Computed values

Ba3Si5 (space group Cmcm) by DFT (r2SCAN) => ρ × λ (worst axis) 42.3 ×10⁻¹⁶ Ω m²
ZrFe4B (space group P6/mmm) by DFT (r2SCAN) => ρ × λ (worst axis) 14.5 ×10⁻¹⁶ Ω m², spin polarization P of the electric current 33 %
monoclinic Ca5Al4 (space group C2/m) by DFT (r2SCAN) => ρ × λ (worst axis) 44.6 ×10⁻¹⁶ Ω m²
tetragonal SrAu3Ge (space group P4/nmm) by DFT (r2SCAN) => ρ × λ (worst axis) 16.9 ×10⁻¹⁶ Ω m²